{"formula": "Cu2MnBr6", "case": "sheet, +0.75% biaxial strain in its plane", "xc": "GGA-PBE", "electron affinity χ [eV]": 5.94}
{"formula": "In6Se5S", "case": "2D sheet", "xc": "PBE0@PBE", "remark": "doubtful", "electron affinity χ [eV]": 3.77}
{"formula": "ReVS4", "case": "2D sheet", "xc": "AM05", "electron affinity χ [eV]": 4.41}
{"formula": "germanium(II) selenide", "case": "2D sheet, biaxial strain ε∥ = +3%", "xc": "HSE", "electron affinity χ [eV]": 3.42}
{"formula": "Ga2SeS", "case": "2D sheet", "xc": "r²SCAN", "electron affinity χ [eV]": 3.59}
{"formula": "WSeTe", "case": "sheet", "xc": "r²SCAN", "remark": "doubtful", "electron affinity χ [eV]": 3.32}
{"formula": "MoSTe", "case": "sheet, +2% biaxial strain in its plane", "xc": "r²SCAN", "remark": "doubtful", "electron affinity χ [eV]": 3.77}
{"formula": "ZnMgSn6O8", "case": "2D sheet", "xc": "WC", "remark": "doubtful", "electron affinity χ [eV]": 2.24}
{"formula": "In2BiSbTe6", "case": "2D sheet, uniaxial ε = +2% along the shortest lattice translation", "xc": "SCAN", "electron affinity χ [eV]": 5.23}
{"formula": "HfTe2I2", "case": "2D sheet", "xc": "LDA", "electron affinity χ [eV]": 4.43}
{"formula": "molybdenum(IV) sulfide", "case": "2D sheet", "xc": "MS2", "electron affinity χ [eV]": 4.30}
{"formula": "MgSnS2", "case": "sheet", "xc": "r²SCAN", "remark": "doubtful", "electron affinity χ [eV]": 4.40}